Q: What does WC give for aluminum indium gallium arsenide (AlInGaAs₃) [No. 1]?
A: The conduction-band effective mass is 0.04 m0.

Task: estimate the optB88-vdW result for strontium zinc nitride (Sr₂ZnN₂) [No. 139].
Answer: conduction-band effective mass 0.32 m0

Q: What does DFT-LDA give for LiCa2Mg2B3N6 [Fmmm]?
A: The conduction-band effective mass is 0.39 m0.

Task: estimate the GLLB-SC result for Mg3CdH2F6 [C2/m].
Answer: conduction-band effective mass 1.69 m0